Computed values

compound, system, theory, remark, result
Cu(111) on Al-ended Ti2AlN(0001) (211 MAX structure), -, r2SCAN+rVV10, -, separation work 3.39 J m⁻²; adhesion energy Wad (capped at twice the metal's surface energy) 3.39 J m⁻²; equilibrium wetting angle θeq 34 degrees; separation between the metal and substrate slabs 2.11 Å
δ-NbN(100)/Bi2GeTe4(0001), -, r2SCAN+rVV10, this method failed a lab check: work of separation, ideal work of separation (W_sep) 0.63 J m⁻²
"largely disordered LuW gate on ZrO2, with 4.5 interfacial O atoms per nm²", -, r2SCAN with HSE06 band edges, a learned potential made the glass; doubtful, hole injection barrier 4.384 eV
Pm-3n Nb3Sn(110) on Pnma GdAlO3(001), -, r2SCAN+rVV10 with HSE06 band edges, this method failed a lab check: a barrier's change between two metals on one substrate; 4f levels left out, electron injection barrier 2.64 eV; hole injection barrier 4.19 eV
Os(0001) coating on rhombohedral trifluoride-structured AlF3(10−10), -, r2SCAN+rVV10 with HSE06 band edges, -, electron injection barrier 2.94 eV
Al0.125Ga0.875P–GaAs0.0625P0.9375 heterointerface on a (001) GaP substrate, -, HSE06 with spin–orbit coupling, -, conduction band offset ΔEc (positive if lower in the first layer) 0.054 eV; valence band offset ΔEv (positive if lower in the second layer) -0.130 eV; calculated bandgap of the first layer 2.230 eV; calculated bandgap of the second layer 2.154 eV
In0.8125Al0.1875As0.375P0.625–In0.4375Al0.5Ga0.0625As heterointerface on a (110) InP substrate, -, HSE06 with spin–orbit coupling, -, conduction band offset ΔEc (positive if lower in the first layer) 0.122 eV; valence band offset ΔEv (positive if lower in the second layer) -0.104 eV; calculated bandgap of the first layer 1.355 eV; calculated bandgap of the second layer 1.372 eV
Ra(110)/InAs(110), -, r2SCAN+rVV10, -, shortest interatomic distance across the interface 3.25 Å; dipole-induced potential shift at the interface -2.13 eV
"ScSi/Si(111), with interfacial C", -, DFT (r2SCAN), -, interfacial energy γ 1.12 J m⁻²
"F-43m CuI(100) on F-43m CdS(100), fit 2", -, hybrid DFT (HSE06), not checked against measurements, valence band offset ΔEv (positive if lower in the substrate) 1.87 eV; conduction band offset ΔEc (positive if lower in the substrate) 2.31 eV
Mo(110) coating on HfO2(001) (tetragonal zirconia type), -, r2SCAN+rVV10 with HSE06 band edges, -, electron injection barrier 2.04 eV
"interfacial antimony impurity on silicon lattice sites, CoSi2(001) on Si(001), sevenfold interface", 2D concentration of 1.69×10¹⁴ atoms per cm², hybrid DFT (HSE06), a nearly equal site gives another shift; the contact is strongly strained; the reference site may not be converged; an idealized interface; the same calculation in r2SCAN failed its lab check, interfacial segregation energy (Si bulk reference) -0.90 eV; interfacial segregation energy relative to bulk CoSi2 -1.04 eV; impurity energy in bulk CoSi2 relative to bulk silicon 0.13 eV